Calculated properties

crystal, symmetry, case, method, remark, result
Mg2LaPt2, "I4/mmm, no. 139", -, DFT (PBEsol), -, electronic DOS in a window of about ±0.2 eV centered on the Fermi energy 0.445 states/eV per atom
Ta2NbW5, Pmm2, "neutral W-on-Nb antisite, 32-atom cell, from the pure elements", DFT (PBEsol), -, energy of formation 0.03 eV
Sn3Te4, "R-3m, no. 166", "neutral native tellurium interstitial, supercell of 28 atoms", r2SCAN+rVV10, -, maximum host-atom displacement Δr_max 0.318 Å
Sc2Ga8Al, "P4/mmm, no. 123", -, MGGAC, -, electronic DOS in a window of about ±0.4 eV centered on the Fermi energy 0.325 states/eV per atom
Ca2Mn2O2SSe, "P1, no. 1", "aluminum substitutional on manganese (9-fold site), 1/8 substitution", DFT (r2SCAN), -, total spin magnetic moment of the cell 4 μB; maximum spin magnetic moment on a single atom 4.020 μB
GdZnSn2, "P4/nmm, no. 129", -, MACE-MPA-0 (machine-learned potential), without LO-TO splitting, highest optical phonon frequency at Γ 157 cm^-1
Ti2GaN, "P63/mmc, no. 194", "cadmium substitutional on gallium, 1/8 substitution", hybrid DFT (HSE06), -, electronic DOS in a window of about ±0.4 eV centered on the Fermi energy 0.317 states/eV per atom
Rb2Ag2HfS4, C222, -, DFT (r2SCAN), -, unit cell dimension a 6.088 Å; unit-cell edge length b 13.51 Å; c-axis length 6.063 Å